{"formula": "In2Ga3As4Sb", "sg": "Cm", "case": "(010)-oriented surface, thickness t = 8.4 Å", "xc": "revTPSS", "remark": "doubtful: it includes the strain energy of another functional's geometry", "surface energy σ [J/m^2]": 0.47}
{"formula": "SrCuFeO3", "sg": "Amm2", "case": "(010)-oriented surface, thickness t = 7.9 Å", "xc": "rigid-ion Morse (force field)", "surface energy σ [J/m^2]": 1.39}
{"formula": "LuTiN2", "sg": "P4/mmm", "case": "(110)-oriented surface, thickness t = 4.5 Å", "xc": "MACE-MPA-0 (machine-learned potential)", "surface energy σ [J/m^2]": 1.02}
{"formula": "CoNiSi4", "sg": "I4_1/amd", "case": "(110)-oriented surface, thickness t = 7.5 Å", "xc": "r²SCAN", "remark": "doubtful: it includes the strain energy of another functional's geometry", "surface energy σ [J/m^2]": 1.73}
{"formula": "InAl2Sb3", "sg": "P3m1", "case": "(11-20)-oriented surface, thickness t = 9.0 Å", "xc": "PET-MAD-S 1.6+D3(BJ) (machine-learned potential)", "surface energy σ [J/m^2]": 0.68}
{"formula": "NaFeO2", "sg": "R-3m", "case": "(11-20) surface, 5.7 Å film", "xc": "PET-OMat-S (machine-learned potential)", "surface energy σ [J/m^2]": 1.05}
{"formula": "delafossite copper indium oxide", "sg": "R-3m", "case": "(10-10)-oriented surface, thickness t = 4.8 Å", "xc": "PET-OMAD-S (machine-learned potential)", "surface energy σ [J/m^2]": 1.45}
{"formula": "HfZrAs4", "sg": "Pmn2_1", "case": "(100)-oriented surface, thickness t = 3.7 Å", "xc": "GGA-PBEsol", "surface energy σ [J/m^2]": 1.09}
{"formula": "CoNiGeSi", "sg": "P2_1/m", "case": "(001)-oriented surface, thickness t = 5.8 Å", "xc": "MACE-MPA-0 (machine-learned potential)", "surface energy σ [J/m^2]": 1.38}
{"formula": "TiTaC2", "sg": "R-3m", "case": "(10-10) surface, 5.4 Å film", "xc": "GGA-PBE", "remark": "doubtful: it includes the strain energy of another functional's geometry", "surface energy σ [J/m^2]": 3.92}
{"formula": "vanadium dioxide(R)", "case": "(100)-oriented surface, thickness t = 9.1 Å", "xc": "GGA-PBEsol", "remark": "doubtful", "surface energy σ [J/m^2]": 0.71}
{"formula": "MnP-type platinum silicide", "case": "(010)-oriented surface, thickness t = 5.4 Å", "xc": "PET-OMAD-S (machine-learned potential)", "surface energy σ [J/m^2]": 1.68}